Calculated properties

cubic K$_2$PaOsO$_6$ (Fm$\bar{3}$m) was studied in DFT (r2SCAN), where its net magnetic moment μ equals 0.00 μ_B/atom.